Calculated properties

According to r2SCAN+rVV10, a-Hf0.6Y0.34Si0.06Ox (remark: a learned potential made the glass; this method failed its lab check; its conductivities tend to be low) has a Allen-Feldman thermal conductivity (600 K) of 0.964 W/(m K).

According to r2SCAN+rVV10, a-AlSiOx (Al:Si = 87:13) (remark: a learned potential made the glass; this method failed its lab check; its conductivities tend to be low) has a Allen-Feldman thermal conductivity (100 K) of 0.536 W/(m K), a Allen-Feldman thermal conductivity (150 K) of 0.850 W/(m K), a Allen-Feldman thermal conductivity (200 K) of 1.09 W/(m K), a Allen-Feldman thermal conductivity (250 K) of 1.27 W/(m K), a Allen-Feldman thermal conductivity (400 K) of 1.58 W/(m K) and a Allen-Feldman thermal conductivity (500 K) of 1.68 W/(m K).